Task: estimate the MACE-MPA-0 (machine-learned potential) result for hexagonal Fe3GaSb2 (space group P6/mmm).
Answer: elastic stiffness constant C44 60.44 GPa, highest zone-center phonon frequency of the computed cell 233.8 1/cm, Hill-averaged Poisson ratio 0.273, polycrystalline P-wave velocity 4.839 km/s, transverse wave speed cT in a polycrystalline solid 2.705 km/s and elastic Debye temperature θD 349.4 K